First-principles data

CsMg4PAs2 (P4/mmm) by PBEsol (remark: doubtful) → average ε∞ 7.501, long-wavelength index of refraction (isotropic average) 2.739
CuFPbSe (P4/nmm) by PBEsol (remark: doubtful) → average ε∞ 11.75, long-wavelength index of refraction (isotropic average) 3.428
CdZn3S2Se2 (Pmm2) by PBEsol (remark: doubtful) → average ε∞ 6.904, long-wavelength index of refraction (isotropic average) 2.628
BeCd2SeTe2 (Cm) by PBEsol (remark: doubtful) → average ε∞ 8.321, long-wavelength index of refraction (isotropic average) 2.885